Fe1 Li3 O3 [No. 62] was studied in PBE+U, where its a-axis length equals 5.859 Å, its b lattice parameter equals 5.840 Å and its unit-cell edge length c equals 8.391 Å.
Within PBE, Ge3 Sc5 [No. 193] is found to have an a-axis length of 7.971 Å, a unit-cell edge length c of 5.904 Å, a ρ_calc of 4.526 g/cm^3 and an average distance from each atom to its closest neighbor of 2.771 Å. In the lab, it shows a = 7.94, c = 5.88 Å (hexagonal).
Ge2 Pd1 Pt1 [No. 26] was studied in PBEsol, where its a-axis length equals 3.644 Å, its b lattice parameter equals 6.138 Å, its unit-cell edge length c equals 5.728 Å, its ρ_calc equals 11.58 g/cm^3, its average distance from each atom to its closest neighbor equals 2.485 Å and its minimum distance from Pt to its nearest neighbors equals 2.476 Å.
Within PBE, Co3 Lu1 Pt2 Sb1 [No. 166] is found to have an a-axis length of 4.976 Å and a unit-cell edge length c of 30.64 Å.
Within PBEsol, Mo1 Nb1 W1 [No. 42] is found to have an a-axis length of 3.175 Å, a b lattice parameter of 4.513 Å, a unit-cell edge length c of 13.48 Å, a ρ_calc of 12.82 g/cm^3, an average distance from each atom to its closest neighbor of 2.715 Å and a minimum distance from Nb to its nearest neighbors of 2.759 Å.
Within PBE+U, B2 Ca2 Ni1 O6 [No. 14] is found to have an a-axis length of 5.749 Å, a b lattice parameter of 8.388 Å, a unit-cell edge length c of 6.017 Å and a β angle of the conventional unit cell of 117.7 °.
Hf1 Sn1 Te4 [No. 82] (-2.4% biaxial strain parallel to (001)) was studied in PBE, where its a-axis length equals 6.328 Å, its unit-cell edge length c equals 11.95 Å, its ρ_calc equals 5.607 g/cm^3, its average distance from each atom to its closest neighbor equals 2.759 Å, its minimum distance from Te to its nearest neighbors equals 2.749 Å and its distance from Te to its farthest first-shell neighbor equals 2.812 Å.
Within PBE, Ca1 O6 Pb1 Ti1 Zr1 [No. 216] is found to have an a-axis length of 8.087 Å, a ρ_calc of 6.057 g/cm^3 and an average distance from each atom to its closest neighbor of 2.154 Å.